Calculated properties

According to ωB97M-V/SMD//B3LYP-D4, the third transition state in the aqueous cleavage of the Ti-O bond of TiF3-OSi(OH)3 (a cluster model of a silicate of Ti) by HF (3 further explicit waters, etchant at 1 mol/L, a path on which the metal first binds the new group; at this point: Ti-O breaks) has an intrinsic atomic orbital charge on the central Ti of 1.71 e and an intrinsic atomic orbital charge on the leaving O of -0.88 e.